DFT results

When the reaction OH(surface) + HF(g) → F(surface) + H2O(g) on hydroxylated wurtzite ZnO(0001) (5.6 bridging OH nm⁻²) after F substitution of 1.8 OH nm⁻² (lateral cell area of 1.08 nm²) is calculated with RPBE//r2SCAN+rVV10 (remark: not checked against measurements; the polar slab has an unscreened field), the ΔEr averaged over coverage from 0 to this value is -0.55 eV and the mean energy change of the reaction on going from 0.9 nm⁻² to this coverage is -0.66 eV.

When the reaction HF(g) → HF(surface, split or whole) on Si(100) slab with HF uptake of 6.8 molecules per square nanometre, built from the bare p(2×2) surface with buckled dimers (lateral cell area of 1.18 nm²) is calculated with HSE06//r2SCAN+rVV10 (remark: r2SCAN+rVV10 missed its lab check on metals; a rebuilt layer, which a real surface needn't reach), the ΔEr averaged over coverage from 0 to this value is -2.20 eV and the mean energy change of the reaction on going from 5.1 nm⁻² to this coverage is -1.43 eV.

We ran rev-vdW-DF2//r2SCAN+rVV10 on the reaction HCl(g) → HCl(surface, split or whole) on initially bare α-Al2O3(0001), after adsorbing 15.3 HCl per nm² (1.37 nm² cell) (remark: not checked against measurements; a rebuilt layer, which a real surface needn't reach) and found that its ΔEr averaged over coverage from 0 to this value is -0.64 eV and its mean energy change of the reaction on going from 10.2 nm⁻² to this coverage is 0.40 eV.

When the reaction HCl(g) → Cl(surface) + 1/2 H2(g) on otherwise bare NiSi(010) slab (Pnma, with b the smallest lattice parameter) carrying 7.1 Cl adatoms per nm² (lateral cell area of 1.13 nm²) is calculated with rev-vdW-DF2//r2SCAN+rVV10 (remark: not checked against measurements; a rebuilt layer, which a real surface needn't reach; the starting surface has a lower form), the ΔEr averaged over coverage from 0 to this value is -1.15 eV.